When Mn substituting for Cu at the coincidence interface of Al-terminated θ-CuAl2(001) with Ta-terminated WC-type TaN(0001) (substituting for Cu 3.0 Å from the interface plane, one solute atom per 1.08 nm², matched at 3:15 surface cells, rotated by 15°, TaN strained by 0.1% and -3.7%) is calculated with r2SCAN (remark: not checked against measurements; an idealized interface, with no sites tried inside the TaN), the segregation energy from a substitutional site in bulk CuAl2 (negative if bound) is 0.17 eV.

When Ni substituting for Al at the Σ5 (310)[001] symmetric tilt grain boundary in θ-CuAl₂ (substituting on the most open Al site, one solute atom per 0.91 nm²) is calculated with r2SCAN (remark: not checked against measurements; the solute relaxes over 1 Å off that site), the segregation energy from a substitutional site in bulk CuAl2 (negative if bound) is -0.61 eV.

When Ni replacing Al at the coincident-site interface formed by Al-terminated θ-CuAl₂(001) and O-terminated α-quartz SiO₂(0001) (one solute atom per 1.08 nm², matched at 3:5 surface cells, rotated by 15°, SiO2 strained by 3.5% and -0.4%) is calculated with r2SCAN (remark: not checked against measurements; an idealized interface, with no sites tried inside the SiO2; the partner has distorted; may depend strongly on the coverage; the solute relaxes over 1 Å off that site), the segregation energy from a substitutional site in bulk CuAl2 (negative if bound) (most stable site) is -0.98 eV.